First-principles data

* two-layer pseudowollastonite (monocalcium silicate), Ta atom occupying a Ca lattice site (site 2 of 2), substitution level 1/6: r2SCAN total spin moment per cell 3 μB
* LiSr3TaO6 (R-3c, #167), neutral Sr vacancy, 44-atom supercell: r2SCAN total spin moment per cell 2 μB, maximum site-projected spin moment 0.178 μB
* triclinic CaGe2O5, Zn atom occupying a Ge lattice site (site 3 of 3), substitution level 1/8: PBEsol total spin moment per cell 2 μB, maximum site-projected spin moment 0.362 μB
* wurtzite magnesium telluride, Rh atom occupying a Mg lattice site, substitution level 1/18: r2SCAN total spin moment per cell 3 μB, maximum site-projected spin moment 1.722 μB
* ordered In0.2Ga0.8N (Imm2, #44), neutral Ga vacancy (site 2 of 2), 30-atom supercell: r2SCAN total spin moment per cell 3 μB, maximum site-projected spin moment 0.665 μB
* Y2C3N6 (C2/m, #12), As atom occupying a C lattice site (site 2 of 2), substitution level 1/9: PBEsol total spin moment per cell 1 μB, maximum site-projected spin moment 0.239 μB
* A15 Cr3Ge, Mn atom occupying a Ge lattice site, substitution level 1/8: BEEF-vdW (remark: doubtful) total spin moment per cell 2.441 μB
* Ga3AlP2Sb2 (Pm, #6), neutral Sb vacancy (next to 1 Al and 3 Ga), 32-atom supercell: LDA (remark: doubtful: the moment doesn't fit the electron count, so bands are partly filled on this k-mesh) total spin moment per cell 0.568 μB, maximum site-projected spin moment 0.092 μB
* Al6As5Sb (Pm, #6), neutral Al vacancy (site 2 of 6), 24-atom supercell: PBEsol (remark: doubtful) total spin moment per cell 0.204 μB, maximum site-projected spin moment 0.020 μB
* trirutile MgBi2O6, Li atom occupying a Bi lattice site, substitution level 1/8: vdW-DF total spin moment per cell 4 μB, maximum site-projected spin moment 0.656 μB
* Ba3Fe2BiO9 (P-3m1, #164), neutral Ba vacancy (site 1 of 2), 30-atom supercell: HSEsol total spin moment per cell 13.93 μB, maximum site-projected spin moment 3.436 μB
* Mg2ZrSnO6 (R3, #146), neutral Mg vacancy (site 1 of 2), 40-atom supercell: LAK total spin moment per cell 2 μB, maximum site-projected spin moment 0.274 μB
* dimagnesium silicide (Mg2Si) (Fm-3m, #225), neutral Si vacancy, 48-atom supercell: LAK total spin moment per cell 2 μB, maximum site-projected spin moment 0.026 μB
* Ba4CoTaO8 (Cmmm), Cs substituting for Ba (site 2 of 2), 1 in 12: r2SCAN total spin moment per cell 11 μB, maximum site-projected spin moment 3.011 μB
* In8PAs6Sb (Cm, #8), Ti atom occupying an In lattice site (site 8 of 8), substitution level 1/16: SCAN+rVV10 total spin moment per cell 0.925 μB, maximum site-projected spin moment 0.792 μB
* ScGa2AlN4 (P-4m2, #115), neutral Sc vacancy, 32-atom supercell: HLE17 total spin moment per cell 1.007 μB, maximum site-projected spin moment 0.221 μB